First-principles data

aqueous conversion of [TiOF(H2O)4]⁺ (distorted octahedral, singlet) to [TiF(OH)2(H2O)3]⁺ (octahedral, singlet), atom balance closed with H2O(liq)
functional: ωB97M-V/SMD//B3LYP-D4 with no outer waters
remark: not checked against measurements
standard Gibbs energy change at 25 °C: -5.0 kJ mol⁻¹

an O vacancy near the interface of amorphous HfO2 on amorphous In2O3, 6.5 Å into the amorphous In2O3 from interface 2, total charge 0, reaction: the O vacancy + H2 → 2 H on its cations
functional: HSE06 hybrid DFT
remark: one path at one site in one model; not checked against measurements
forward activation energy: 0.51 eV
reverse energy barrier: 0.88 eV
energy of the final state relative to the initial state: -0.37 eV

antimony-doped wurtzite GaN (33.3% of cation sites), fully relaxed, single Ga$_{32}$Sb$_{16}$N$_{48}$ SQS
functional: HSE06 on r2SCAN+rVV10 geometries
remark: this method missed its lab check
computed energy band gap (counting any defect levels): 1.16 eV

Ru(10$\bar{1}$1) with adsorbed CH$_{3}$C(CH$_{2}$)C(CH$_{2}$)(CH$_{3}$)O
functional: rev-vdW-DF2
closest C(ads)–Ru(surf) contact: 2.13 Å
closest H(ads)–Ru(surf) contact: 1.99 Å
closest O(ads)–Ru(surf) contact: 2.00 Å
length of the longest C-C bond within the adsorbed species: 1.56 Å
d_C–H of the adsorbed species: 1.15 Å
d_C–O of the adsorbed species: 1.45 Å